{"formula": "Ti-doped tetragonal ZrO₂ (P42/nmc) with 18.8% of the cation sites substituted", "case": "fully relaxed, single Zr₂₆Ti₆O₆₄ SQS", "xc": "r²SCAN+rVV10", "remark": "not checked against measurements; the tetragonal cell is distorted, and is tetragonal only on average", "ε∞ (mean)": 5.29}
{"formula": "the gas-phase reaction Al(EtCp)I2 → Al(EtCp)I + I", "xc": "a collision-limit estimate on CCSD(T)//PBE0-D3(BJ) with Lindemann falloff", "remark": "not checked against measurements", "lg(k_upper / s⁻¹) at 300 °C, 100 Pa of N₂": -11.7}
{"formula": "3C-SiC crystal (F-43m) with 1.5×10²¹ bismuth atoms per cubic centimeter incorporated on 3.12% of its carbon sites", "case": "non-SOC calculation, ordered array of neutral impurities, host at its undoped r2SCAN lattice constants", "xc": "TASK on r²SCAN geometries", "remark": "not checked against measurements; the mass is rough, as the band is strongly mixed", "Fermi-surface band velocity as a fraction of the undoped band's, corrected for folding by the dopant superlattice": 1.04}
{"formula": "sinoite (N₂OSi₂)", "case": "hydrogen in an interstitial position complexed with boron at the silicon position, C1 geometry, q = 0", "xc": "DFT-r2SCAN", "H–O bond length at the defect [Å]": 0.962, "H···N distance from the defect H atom to the nearest acceptor it points toward [Å]": 2.48, "average distance between the defect B atom and 3 neighboring N atoms [Å]": 1.486, "total spin moment m_spin [μB]": 0}